Computed values

We ran PBEsol on antifluorite dipotassium oxide in Fm-3m, no. 225 (-0.8% strain applied along the [111] axis) (remark: without LO-TO splitting) and found that its highest Γ-point phonon frequency is 213 cm-1.
When sodium silver chloride (NaAgCl2) in R3m, no. 160 is calculated with PBEsol (remark: without LO-TO splitting), the highest Γ-point phonon frequency is 221 cm-1.
We ran PET-OMat-S (machine-learned potential) on B2 RuAl (remark: without LO-TO splitting) and found that its highest Γ-point phonon frequency is 305 cm-1.
When In3I2Br in P-6m2, no. 187 is calculated with LDA (remark: without LO-TO splitting), the highest Γ-point phonon frequency is 112 cm-1.
When ordered NaMg0.5Zn0.5As in P-4m2, no. 115 ((001) plane strained biaxially by -1%) is calculated with LDA (remark: without LO-TO splitting), the highest Γ-point phonon frequency is 328 cm-1.
When a free-standing 2D crystal of hafnium disulphide (HfS2) is calculated with PBEsol (remark: without LO-TO splitting), the highest Γ-point phonon frequency is 324 cm-1.
When the Au-Cu compound AuCu2 in P-3m1, no. 164 (-3% uniaxial deformation along [0001], cell otherwise fixed) is calculated with revPBE (remark: without LO-TO splitting), the highest Γ-point phonon frequency is 239 cm-1.
We ran r²SCAN+rVV10 on ordered W0.5Mo0.5SeTe in P3m1, no. 156 ((0001) plane strained biaxially by +0.75%) (remark: without LO-TO splitting) and found that its highest Γ-point phonon frequency is 339 cm-1.